Computed values

* bare ruthenium(0001), reaction Ru(EtCp)2 → C14H17Ru* + H* (by C-H scission; Ru(EtCp)2 = bis(ethylcyclopentadienyl)ruthenium) at a full inhibitor layer of benzoic acid (bound by PhCOOH → C7H5O2* + ½ H2; 1.9 per nm²), less one molecule per cell,, 1.57 nm² cell: rev-vdW-DF2//r2SCAN+rVV10 (remark: not checked against measurements; no path to this product was searched; the inhibitors move aside, over an unknown barrier) reaction energy (from the separated reactants to the adsorbed products) -3.02 eV